Computed values

formula  symmetry  system  method  remark  calculated band gap [eV]
MgCo6Si4Ge2  P3m1  -2% biaxial strain in the (0001) plane  BLYP  -  0.00
Y2AlN3  R3  -  HSE06@PBE  -  3.65
HfSi5Ge6  P3m1  -  GGA-PBEsol  doubtful: the gap is so narrow that the bands may be crossed or inverted  0.04
LiHgB2C2  P-3m1  at 8 GPa  PBE+D4  -  0.00